Q: What does PBEsol+DMFT give for a W dopant on a Ta site (WTa) in TaCo2Al (space group Fm-3m) (site fraction 1/8)?
A: The largest local d moment surviving at long times in the paramagnet is 0.559 μB and the largest unscreened (instantaneous) d-shell local moment is 1.473 μB.

Task: estimate the r2SCAN+rVV10 result for Co6ZnCd2Si3 (space group Cmmm).
Answer: formation energy -0.15 eV per atom

Task: estimate the optB88-vdW result for ordered Zr0.25Ti0.75Pd3 (space group P-3m1).
Answer: D(E) averaged from about 0.4 eV below to about 0.4 eV above E_F 0.530 states/eV per atom

Task: estimate the r2SCAN meta-GGA result for Pb2Cd2SnS5 (space group R-3m).
Answer: calculated HOMO-LUMO energy gap ΔE_HL 0.658 eV

Q: What does HSE06 hybrid DFT give for a (10-10) slab of ZrCu2Sn (space group P6_3/mmc) (3.7 Å slab)?
A: The D(E) averaged from about 0.2 eV below to about 0.2 eV above E_F is 0.212 states/eV per atom.

Task: estimate the DFT (PBEsol) result for a (001) slab of CoNi (space group Pnma) (9.9 Å slab).
Answer: E_surf 2.93 J/m2

Task: estimate the DFT (PBEsol) result for a (100) slab of BaNiSi (space group P4/nmm) (8.0 Å slab).
Answer: D(E) averaged from about 0.2 eV below to about 0.2 eV above E_F 0.749 states/eV per atom

Q: What does r2SCAN meta-GGA give for a (100) slab of AgCuS (space group Pnma) (11.9 Å slab)?
A: The mean NN distance is 2.325 Å, the film thickness (nucleus to nucleus) is 11.05 Å and the shortest interatomic distance is 2.234 Å.

Q: What does MACE-MPA-0 (machine-learned potential) give for MnFeGe (space group Pnma)?
A: The bulk modulus is 134 GPa.

Q: What does DFT (PBEsol) give for a Ga dopant on a Zn site (GaZn) (site 2 of 2) in BeZn3O4 (space group Pmn2_1) (site fraction 1/12)?
A: The calculated maximum gap around the Fermi energy is 1.530 eV and the calculated HOMO-LUMO energy gap ΔE_HL is 0.000 eV.

Q: What does HSE06 hybrid DFT give for La3MnGaS7 (space group P6_3) (remark: not the ground state)?
A: The formation energy is -1.93 eV per atom.

Task: estimate the r2SCAN+D3(BJ)-ATM result for V4InAlC2 (space group P-6m2).
Answer: average volume per atom 12.4 Å^3/atom

Task: estimate the DD-r2SCANH result for a neutral Cu interstitial in HfSn2Pt2S10 (space group P3m1) (45-atom cell) (remark: doubtful).
Answer: M_tot per cell 0.500 μB and maximum atom-resolved spin moment 0.061 μB

Q: What does DFT (PBEsol) give for a (010) slab of La3Co2Ni4 (space group C2/m) (4.0 Å slab)?
A: The calculated band gap is 0.00 eV.

Q: What does r2SCAN+rVV10 give for Cu substituting for Cd in Ag2CdSiS4 (space group Pmn21) (1 in 4) (remark: doubtful: the moment doesn't fit the electron count, so bands are partly filled on this k-mesh)?
A: The M_tot per cell is 0.696 μB and the maximum atom-resolved spin moment is 0.140 μB.

Task: estimate the DFT (PBEsol) result for neutral Pt on the Ni site (PtNi) (site 2 of 3) in Ru3PtNi3Ge4 (space group P3m1) (calculated in a cell of 33 atoms).
Answer: D(E) averaged from about 0.4 eV below to about 0.4 eV above E_F 0.702 states/eV per atom

Q: What does r2SCAN meta-GGA give for a Nb dopant on a Ti site (NbTi) in L12 TiPt3 (site fraction 1/8)?
A: The unit-cell edge length a is 3.928 Å, the average distance from the dopant site to its 12 nearest neighbors is 2.783 Å and the ΔV/V (per-atom volumes) is 0.557 %.

Task: estimate the DFT (PBEsol) result for In substituting for Au in K3NaAu2Bi2 (space group Pm) (1 in 8).
Answer: calculated HOMO-LUMO energy gap ΔE_HL 0.000 eV

Q: What does r2SCAN meta-GGA give for neutral interstitial H (H_i) in RbScHgBr6 (space group P312) (calculated in a cell of 27 atoms)?
A: The greatest distance moved by any host atom is 0.954 Å.

Task: estimate the r2SCAN+D3(BJ)-ATM+SOC result for a (110) slab of MgRu2Al3 (space group P4/mmm) (8.7 Å slab).
Answer: D(E) averaged from about 0.2 eV below to about 0.2 eV above E_F 0.461 states/eV per atom

Q: What does PET-OMAD-S (machine-learned potential) give for ordered RhAsTe0.5Se0.5 (space group P2_1)?
A: The formation energy is -0.53 eV per atom.

Q: What does HSE06 hybrid DFT give for InGa2P3 (space group C2)?
A: The formation energy is -0.44 eV per atom.

Task: estimate the BEEF-vdW result for Ga substituting for Au (next to 2 Au and 10 Cu) in Au3Cu13 (space group Amm2) (1 in 6).
Answer: D(E) averaged from about 0.4 eV below to about 0.4 eV above E_F 0.283 states/eV per atom

Task: estimate the DFT (PBEsol) result for a (010) slab of BaGaSnSb3 (space group P2_1/m) (6.7 Å slab).
Answer: WF 4.05 eV